- CrRuSb₆ (C2/m): r²SCAN+rVV10 Cr magnetic moment 3.13 Bohr magnetons, Ru magnetic moment 0.04 Bohr magnetons
- tavorite V(PO₄)F: r²SCAN+U shear modulus 57.6 GPa, E-modulus 140 GPa, lateral contraction ratio ν 0.21, mass per unit volume 3.38 g/cm^3, bulk modulus B 58.8 GPa, AU 3.2
- Ra2EuTeO6 (Fm-3m): r2SCAN imaginary dielectric function ε2 (interband only) at 3 eV 1.1, imaginary dielectric function ε2 (interband only) at 5 eV 0.98
- I2BrCl (Cmc21): r²SCAN+rVV10 avg. Bader vol. (I) 39.4 Å³, avg. Bader vol. (Br) 36.1 Å³, avg. Bader vol. (Cl) 33.0 Å³
- HfVSn4 (I4/mcm): r2SCAN absolute value of the nuclear quadrupole coupling constant of vanadium 3.06 MHz, highest nuclear quadrupole resonance frequency of vanadium 0.656 MHz, electric field gradient Vzz at Sn -20.6 ×10²¹ V/m², Sn-site field-gradient asymmetry parameter 0.21
- Sc₃Co (Immm): r2SCAN avg. Bader vol. (Sc) 15.4 Å³, avg. Bader vol. (Co) 30.3 Å³
- BaPtSi₂ (Pmmn): r2SCAN (remark: metallic, and in good metals electrons carry most of the heat) bulk-to-shear modulus ratio 2.40, longitudinal sound velocity vL 4.01 km/s, shear wave velocity 2.08 km/s, average sound velocity 2.32 km/s, Debye temperature 245 K, minimal lattice thermal conductivity (k_min) 0.57 W m-1 K-1
- V₆WRu₅ (Cmmm): r2SCAN V-3d N(EF) per eV per V atom 1.24, W-5d N(EF) per eV per W atom 0.19, Ru-4d N(EF) per eV per Ru atom 0.51